DFT results

RPBE on rescaled PBEsol geometries run on platinum (Pt) in Fm-3m, cubic, solute Fe on the (111) surface, (332) vicinal, no reconstruction, step B (close-packed, triangular microfacet), 12.8 Å terraces, 1 Fe/8.3 Å of step (remark: the same calculation in r2SCAN+rVV10 missed its lab check) finished: terrace-to-step segregation energy (lowest-energy site on each, positive for enrichment at steps) = 0.11 eV, ΔE_step per unit step length (Fe, terrace → step) = -13 meV/Å, log10 of the step-to-terrace site occupancy ratio (most stable site of each, dilute Boltzmann estimate at 25 °C) = 1.8, log10 of the step-to-terrace site occupancy ratio (most stable site of each, dilute Boltzmann estimate at 200 °C) = 1.2, log10 of the step-to-terrace site occupancy ratio (most stable site of each, dilute Boltzmann estimate at 400 °C) = 0.8
PBEsol run on molybdenum (Mo) in Im-3m, cubic, solute Pb on the (110) surface, Pb line density of one atom per 8.1 Å of ledge, unreconstructed vicinal (5 4 -1) face with ledges along [1-11] and terraces 11.5 Å across (remark: the same calculation in r2SCAN+rVV10 missed its lab check) finished: terrace-to-step segregation energy (lowest-energy site on each, positive for enrichment at steps) = 0.29 eV, ΔE_step per unit step length (Pb, terrace → step) = -36 meV/Å, log10 of the step-to-terrace site occupancy ratio (most stable site of each, dilute Boltzmann estimate at 25 °C) = 4.9, log10 of the step-to-terrace site occupancy ratio (most stable site of each, dilute Boltzmann estimate at 200 °C) = 3.1, log10 of the step-to-terrace site occupancy ratio (most stable site of each, dilute Boltzmann estimate at 400 °C) = 2.2
PBEsol run on copper (Cu) in Fm-3m, cubic, solute Sb on the (111) surface, (332) vicinal, no reconstruction, step B (close-packed, triangular microfacet), 11.7 Å terraces, 1 Sb/7.6 Å of step (remark: the same calculation in r2SCAN+rVV10 missed its lab check; sensitive to the k-mesh) finished: terrace-to-step segregation energy (lowest-energy site on each, positive for enrichment at steps) = 0.42 eV, ΔE_step per unit step length (Sb, terrace → step) = -56 meV/Å, log10 of the step-to-terrace site occupancy ratio (most stable site of each, dilute Boltzmann estimate at 25 °C) = 7.2, log10 of the step-to-terrace site occupancy ratio (most stable site of each, dilute Boltzmann estimate at 200 °C) = 4.5, log10 of the step-to-terrace site occupancy ratio (most stable site of each, dilute Boltzmann estimate at 400 °C) = 3.2
r²SCAN+rVV10 on rescaled PBEsol geometries run on tungsten (W) in Im-3m, cubic, adsorbed atomic H on the (110) surface, H line density of one atom per 8.2 Å of ledge, unreconstructed vicinal (5 4 -1) face with ledges along [1-11] and terraces 11.6 Å across (remark: this method missed its lab check) finished: terrace-to-step segregation energy (lowest-energy site on each, positive for enrichment at steps) = 0.27 eV, ΔE_step per unit step length (H, terrace → step) = -33 meV/Å, log10 of the step-to-terrace site occupancy ratio (most stable site of each, dilute Boltzmann estimate at 25 °C) = 4.5, log10 of the step-to-terrace site occupancy ratio (most stable site of each, dilute Boltzmann estimate at 200 °C) = 2.9, log10 of the step-to-terrace site occupancy ratio (most stable site of each, dilute Boltzmann estimate at 400 °C) = 2.0